Calculated properties

Compound	Symmetry	System	Functional	Remark	Result
Ga-for-Si substitution near the interface of a-SiO2 capping a-InGaZnO4 (model 2)	-	a-SiO2 side, 5.7 Å from interface 1, site with 4 O nearest neighbors	r2SCAN	one site in one model; shallow levels aren't counted	stable defect charge from VBM to CBM of amorphous InGaZnO4 -1 e
gaseous C6HF5	-	name: pentafluorobenzene	G0W0@ωB97X-D3(BJ)//ωB97X-D3(BJ)	-	IE of occupied level 13, numbered from the top with degenerate levels merged 18.7 eV; IE of occupied level 14, numbered from the top with degenerate levels merged 19.8 eV; IE of occupied level 15, numbered from the top with degenerate levels merged 20.0 eV
amorphous In-Ga oxide (In:Ga = 1:1)	-	In atom (bonded to 6 O; 3.36 Å from the defect) at interstitial H (charge +1; as a hydroxyl; nearest metals In at 2.6 Å, In at 2.6 Å, In at 3.0 Å, In at 3.4 Å and In at 3.4 Å)	LAK on r²SCAN geometries	such values missed their lab check, which had only other elements; a learned potential made the glass; the sign means little, as η is near 1	¹¹⁵In quadrupolar coupling constant C_Q -140 MHz
clean InN(0001) 2x2, In adatom model	-	neutral B atom on In's site, A = 1.30 nm² per surface cell	RPBE//r²SCAN+rVV10	r2SCAN+rVV10 missed its lab check	segregation energy from the fifth atomic layer to a threefold top-layer site (negative if favourable) -1.72 eV
C_3≡Si• defect near the interface of SiO2 on the polar faces of 4H-SiC	-	0.8 Å into the 4H-SiC from interface 1, the Si face, (0001), of 4H-SiC against SiO2, total charge 0, reaction: Si• + H2S → Si-SH + H	r²SCAN+rVV10	one path at one site in one model; the end is hardly a minimum; not checked against measurements	reaction energy 1.55 eV
atomic Cl adsorbed on Si-terminated MnP-type RhSi(011) (axes b < a < c) precovered with 4.4 PF3 per nm²	-	in-plane cell area 1.58 nm²	rev-vdW-DF2	this method missed its lab check on clean surfaces	binding energy to the surface (negative if bound) -3.34 eV; adsorption energy penalty vs. the clean surface (positive = weaker binding) 0.29 eV
wurtzite Al0.67Sc0.33N(0001) film sandwiched between Ti-terminated TiN(111) electrodes under short-circuit conditions	-	8 cation planes thick, ordered alloy with zigzag chains of the rarer cation, rock-salt TiN strained to fit the film, single domain, with 1/3 F added for each outermost cation at its top interface, polarized toward the top interface, planes counted from the interface that the polarization points away from	r²SCAN+rVV10	not checked against measurements; the electrode is strained by up to 5.6%	layer-resolved density of states at E_F for cation layer 7 0.0024 per eV per cation; layer-resolved density of states at E_F for cation layer 8 0.022 per eV per cation
amorphous indium-gallium oxide (2:1 In:Ga)	-	O atom (bonded to 4 In; 2.38 Å from the defect) at an O vacancy (charge +2; the missing O was bonded to 4 In; nearest metals In at 2.1 Å, In at 2.2 Å, In at 2.4 Å, In at 2.7 Å and In at 3.2 Å)	r2SCAN	not checked against measurements; a learned potential made the glass; without the cell's charged background, about 0.2 eV higher per unit of positive charge; with the core hole its sign may differ	initial-state oxygen 1s core-electron binding energy minus its mean value in the film without defects 0.12 eV; O 1s binding energy shift in the initial-state approximation, relative to the same atom without the defect 0.37 eV
amorphous SiO2 surface model (OH coverage = 4.1 nm⁻²)	-	band of the antisymmetric Si-C stretch of CH3 bonded to Si (mixed with the rock of CH3 bonded to Si; skeletal bend at Si bonded to two C, N and O; one mode per cell) at the reacting site before the step O-H* + O-SiMe2(NMe2)* → (O)2SiMe2* + HNMe2 (earlier: SiMe2(NMe2)2 binds at O-H and loses NMe2 as HNMe2), in-plane cell area of 1.5 nm²	r²SCAN+rVV10	one small patch, and a learned potential made the glass	participation of the named motion in the band 52 %
hydroxylated monoclinic ZrO2(-111) surface (4.5 bridging OH/nm²)	-	Ta atom (in Cl4Ta; bonded to 4 Cl, and to 2 O of the surface) of the adsorbed product of the step O-H* + TaCl5 → O-TaCl4* + HCl, adsorption density 0.75 nm⁻²	r²SCAN+rVV10	the product may have lower forms	distance from Ta to its nearest bonded Cl neighbour 2.33 Å; longest Ta–Cl bond 2.63 Å; d_min(Ta_ads–O_surf) 1.80 Å; Ta-O bond length to surface (max) 2.00 Å; vertical distance above the highest heavy atom of the adsorbate-free surface 1.1 Å
gallium monoarsenide	-	B–vacancy defect pair (B_Ga–V_Ga), charge -2, spin 1/2, about Cs symmetry, nucleus: As with 1 B at 2.16 Å and 3 Ga at 2.49 Å, 3.48 Å from the atom with the most spin	PBEsol on HSE06 geometries	-	⁷⁵As nuclear quadrupole coupling constant 26.5 MHz; Voronoi spin population of the atom 0.032 electrons
chlorine-doped α-Ga2O3, R-3c, with Cl substituting for 1.04% of the O atoms (6.5×10²⁰ /cm³)	-	without spin-orbit coupling, periodic arrangement of neutral dopant atoms, undoped bulk r2SCAN cell dimensions	r2SCAN	not checked against measurements	Fermi level position above the CBM (pristine host, same electron density, compensating jellium) 0.885 eV
the gas-phase protolysis MoCp2Cl2 + HCOOH → Mo(HCOO)Cp2Cl + HCl	-	-	r²SCAN-D4//ωB97X-D3(BJ)	the same calculation in ωB97M-V missed its lab check on activation energies; spin-contaminated	singlet TS enthalpy relative to isolated reactants (T = 298 K) 67.6 kJ/mol
PtAl2	Fm-3m	Sb on Al's site, rich limits set by the pure elements or spontaneous vacancies, ignoring other compounds	r2SCAN	not checked against measurements	Sb impurity formation energy in the Pt-rich limit, referenced to bulk Sb -0.43 eV; Sb impurity formation energy in the Al-rich limit, referenced to bulk Sb 1.02 eV
orthorhombic titanium monosilicide	No. 62	Mn-for-Si substitution (Mn_Si)	r2SCAN	-	Bader charge on Mn -0.76 e; magnetic moment on the Mn atom 2.89 Bohr magnetons; trace of the relaxation volume tensor 3.6 Å3; shortest Mn-Si interatomic distance 2.37 Å; shortest Mn-Ti interatomic distance 2.57 Å
TiO2(001) (anatase, hydroxylated, terminal OH at 4.7 nm⁻²)	-	O atom (in HI2OTi; bonded to H and Ti, and to Ti of the surface; donating an H bond to O) of the adsorbed product of the step O-TiI3* + H2O → O-TiI2(OH)* + HI (earlier: TiI4 binds at O-H and loses I as HI), adsorption density 0.78 nm⁻²	r²SCAN+rVV10	the real surface's full reconstruction is left out; the product may have lower forms	d_O-H 0.99 Å; d_O-Ti 1.94 Å; oxygen–titanium bond distance to the surface 2.02 Å; H···O hydrogen-bond length (as donor) 1.63 Å; vertical distance above the highest heavy atom of the adsorbate-free surface 0.1 Å
Mg-doped layered hexagonal ZnS (25% of cation sites, layers held flat)	-	stress-free, Zn36Mg12S48 SQS supercell, one configuration	HSE06 on r²SCAN+rVV10 geometries	not checked against measurements	energy relative to the wurtzite phase 272.1 meV per formula unit
inverse spinel dizinc stannate	No. 91	B-for-Sn substitution (B_Sn)	HSE06	-	nearest-neighbour B–O distance, charge state +3 1.37 Å; Δr(B) from the lattice site, q = +3 1.25 Å; nearest-neighbour B–O distance, charge state +2 1.45 Å; Δr(B) from the lattice site, q = +2 0.73 Å; nearest-neighbour B–O distance, charge state +1 1.37 Å; Δr(B) from the lattice site, q = +1 1.10 Å
gas-phase ion-pair formation e⁻ + YCl2(OtBu) → YCl2⁻ + OtBu⁺ (rearranged) + e⁻	-	-	B2GP-PLYP-D3(BJ)//ωB97X-D3(BJ)	not checked against measurements	thermochemical onset at 0 K 9.50 eV
zinc-blende InP	F-43m	S on P's site next to a vacancy of In, charge 0, spin 1, about Cs symmetry, nucleus: P with 3 In at 2.52 to 2.53 Å, 3.99 Å from the atom with the most spin	r²SCAN on HSE06 geometries	the ground state is unsure	Voronoi spin population of the atom 0.086 electrons
reaction Hf(NH2)Cp2Cl* → Hf(NH2)Cp2* + Cl* on Hf/N-terminated HfN(100)	-	-	harmonic transition-state theory on RPBE//rev-vdW-DF2	-	base-10 logarithm of the forward reaction rate constant in s⁻¹ at 200 °C 9.6; base-10 logarithm of the forward reaction rate constant in s⁻¹ at 300 °C 10.1; base-10 logarithm of the forward reaction rate constant in s⁻¹ at 400 °C 10.4
4H-SiC(0001), with one H on each top Si atom, after replacing 12.2 H per nm² by Br	-	0.98 nm² cell	r²SCAN+rVV10	a rebuilt layer, which a real surface needn't reach; on the hexagonally stacked one of this polytype's two terraces	initial mean Bader charge of surface Si later bonded to 1 added Br 2.87 e; Q_Bader (mean, after modification) of surface Si bonded to 1 added Br 2.86 e; mean Si–C back-bond length before modification, for back bonds that stay intact, surface Si bonded to 1 of the added Br 1.879 Å; post-modification average Si–C back-bond distance (unbroken bonds) at surface Si sites with 1 added Br 1.881 Å
AsGaIn≡As• defect near the interface of Al2O3 on As-ended In0.5Ga0.5As(001)	-	1.4 Å into the In0.5Ga0.5As from interface 2, the lower As-terminated (001) face of In0.5Ga0.5As against Al2O3, total charge 0, reaction: As-H + H2O → As-OH + H2	HSE06	one path at one site in one model; an end point may not be fully relaxed; may include a change elsewhere in the stack; the path dips below its start; not checked against measurements	reaction energy 1.30 eV
ordered Hf0.5Zr0.5O2	No. 7	Sc-for-Hf substitution (Sc_Hf), polar orthorhombic phase, Hf and Zr in alternate (001) planes, charge +1, spin 1, about C1 symmetry, nucleus: Zr with 7 O at 2.10 to 2.24 Å, 2.16 Å from the atom with the most spin	PBEsol on HSE06 geometries	a lower, rearranged state exists; the isotropic part is numerically unsure by about 3 MHz; the isotropic part lacks core polarization	⁹¹Zr Fermi contact term A_iso 4.48 MHz
W-site-doped 2H-WSe2 (P63/mmc) with an atomic ratio Os/(W + Os) of 4.17% (6.7×10²⁰ cm⁻³)	-	bulk layered material, dopants in the neutral charge state, periodically repeated, pristine-host r2SCAN+rVV10 cell, C2v (mm2) point symmetry at the dopant site, without SOC	r²SCAN on r²SCAN+rVV10 geometries	not checked against measurements	theoretical VBM-referenced mean energy of the in-gap impurity band (IB) 0.53 eV; theoretical offset from the valence band maximum to the bottom of the in-gap dopant band 0.40 eV; theoretical upper limit of the impurity-induced band of gap states above the valence band maximum (VBM) 0.61 eV; degree of filling of the impurity band in the forbidden gap 100 %; Os contribution to the impurity band in the band gap 22 %; weight of the in-gap impurity band on the neighbors of Os 11 %
CHNH2 adsorbed on Al/Cu-terminated η2-CuAl(001) (axes b < c < a)	-	-	rev-vdW-DF2	-	net atoms-in-molecules (AIM) charge of the adsorbate -1.44 e; work function shift on adsorption at 1 adsorbate per 1.23 nm² -0.39 eV; maximum harmonic vibrational wavenumber of the adsorbate 3331 cm^-1
near-interface oxygen vacancy in a-HfO2/a-SiO2, structural model 2	-	1.2 Å into the amorphous SiO2 from interface 1, total charge 0, reaction: Si-Si + HF → Si-F + H-Si	RPBE	one path at one site in one model; an end point may not be fully relaxed; may include a change elsewhere in the stack; not checked against measurements	transition-state energy, E_TS, with the bare neutral site and HF in the gas phase as the energy zero 1.75 eV
bare (111) face of Cu2O	-	surface Cu atom (bonded to O, and to C of the adsorbate; 0.5 Å below the adsorbate-free surface's top heavy atom) beside intact adsorbed Mo(CO)6, adsorption density 0.81 nm⁻²	HSE06 ΔSCF on r²SCAN+rVV10 geometries	its lab check passed, but had no case like this; another termination may be more stable; the surface is metastable, as it has a lower form; partly dissociated, with a bond stretched by over 18%; includes a rearrangement of the slab; its calibration, in a metal, may not carry over; a bond of the surface opens; less sure, as electrons probably drifted into a level that the hole pulls down; less sure for a transition metal in a compound	Cu 2p3/2 binding energy (referenced to the vacuum level of the adsorbate-free surface, calibrated to one measured line) 938.46 eV
interstitially incorporated Y in amorphous Si2N2O	-	charge state +1, averaged over cells	r2SCAN	a learned potential made the glass	Q_Bader(Y) at the saddle point of the migration path 2.12 e; N↑ − N↓ at the saddle point of migration 0.0 Bohr magnetons; shortest interatomic distance to Y at the migration transition state 2.13 Å; distortion energy of the amorphous matrix at the saddle point for migration 7.64 eV
rearranged form of bare monoclinic HfO2(001), then modified (O replaced by 2 Br: 0.9 per nm²)	-	recoil ejection of HfBr from the surface, kick along the outward normal to the group HfBr as a whole with ligands that it shared with its neighbours, which has 4 Hf-O and 1 Hf-Br bonds to the surface and whose Hf lies 1.93 Å below the highest atom, 1.06 nm² cell at 0 K, one trajectory after a recoil of 22.05 eV, the departing fragment being the kicked atoms with any ligands that hung on them, less any that have broken away	r²SCAN molecular dynamics	-	drag-back force on the escaping fragment at 14.1 fs 5.37 eV/Å; drag-back force on the escaping fragment at 27.67 fs 5.69 eV/Å; drag-back force on the escaping fragment at 41.62 fs 5.91 eV/Å; drag-back force on the escaping fragment at 58.37 fs 5.69 eV/Å; drag-back force on the escaping fragment at 74.09 fs 4.88 eV/Å; drag-back force on the escaping fragment at 94.82 fs 2.91 eV/Å
V_Ga–2H near the a-Al2O3/a-InGaZnO4 interface	-	distance from interface 1 into the amorphous InGaZnO4: 2.2 Å	HSE06	one site in one model; includes a wider rearrangement of the stack; not checked against measurements	passivation energy gain relative to 2 free H atoms (positive = bound), for charge +3 both with and without the added atoms 8.31 eV; passivation energy gain relative to 2 free H atoms (positive = bound), for charge +2 both with and without the added atoms 8.36 eV; passivation energy gain relative to 2 free H atoms (positive = bound), for charge +1 both with and without the added atoms 8.62 eV; passivation energy gain relative to 2 free H atoms (positive = bound), for charge 0 both with and without the added atoms 8.16 eV; E_B (positive = exothermic binding) from 2 atomic H, midgap E_F in a-InGaZnO4 8.62 eV
wurtzite AlN	P63mc	Li on Al's site next to interstitial H, charge +1, spin 1, about Cs symmetry, nucleus: N with 4 Al at 1.88 to 1.90 Å, 2.92 Å from the atom with the most spin, mean of 2 alike	DD-PBE0 on HSE06 geometries	the ground state is unsure	isotropic hyperfine parameter A_iso of ¹⁴N 1.10 MHz; ¹⁴N anisotropic hyperfine constant b (A∥ = a + 2b) 1.11 MHz; ¹⁴N nuclear quadrupole coupling constant 0.14 MHz; Voronoi spin population of the atom 0.037 electrons